bare (0001)-oriented Ru, band of the rock of CH3 bonded to In (the lower in wavenumber of 2 such; 3 modes per cell) at the reacting site after the step InMe3 → InMe2* + Me*, cell covering 1.0 square nanometres | rev-vdW-DF2 (remark: such values missed their lab check in r2SCAN+rVV10; the product may have lower forms) | harmonic wavenumber (intensity-weighted mean): 649 cm-1
a-In-Zn-O (cation ratio In:Zn = 1:2), O atom (neighbours Zn at 1.96 Å (which has 4 O), Zn at 2.09 Å (4 O), Zn at 2.10 Å (4 O), In at 2.21 Å (5 O); 3.03 Å from the defect) at an O vacancy (charge +2; the missing O was bonded to 4 Zn; nearest metals Zn at 2.0 Å, Zn at 2.4 Å, Zn at 2.8 Å, Zn at 2.8 Å and Zn at 3.1 Å), smeared by 1 eV, energy axis anchored to the peak position measured for ZnO | r2SCAN with a full core hole (remark: not checked against measurements; a learned potential made the glass; includes a lasting rearrangement of the glass) | peak cross-section of the O K-edge absorption (1st of 4 peaks): 1.10 Mb | peak cross-section of the O K-edge absorption (2nd of 4 peaks): 0.78 Mb | peak cross-section of the O K-edge absorption (3rd of 4 peaks): 0.43 Mb | peak cross-section of the O K-edge absorption (4th of 4 peaks): 0.43 Mb